First-principles data

According to r2SCAN+rVV10, Gd-doped polar orthorhombic HfO<sub>2</sub> (Pca2₁) with Gd on 6.25% of cation sites and charge-compensating vacancies on 1.56% of O sites (clamped to the polar phase's (111) plane at -3% biaxial strain, in its own lowest orientation, one quasi-random Hf30Gd2O63 cell) has an effective coordination number of Gd of 6.8, a mean bond length of Gd of 2.292 Å, an effective coordination number of Hf of 6.6, a mean bond length of Hf of 2.107 Å, an effective coordination number of O of 3.3 and a mean bond length of O of 2.112 Å.
According to r2SCAN+rVV10, polar orthorhombic (Pca21) Hf0.5Zr0.5O2 with Gd on 12.5% of the cation sites and compensating vacancies on 3.12% of the O sites (clamped to the polar phase's (001) plane at +2% biaxial strain, in its own lowest orientation, one quasi-random Hf14Zr14Gd4O62 cell) has an effective coordination number of Gd of 6.8, a mean bond length of Gd of 2.334 Å, an effective coordination number of Hf of 6.4, a mean bond length of Hf of 2.128 Å, an effective coordination number of Zr of 6.4 and a mean bond length of Zr of 2.148 Å.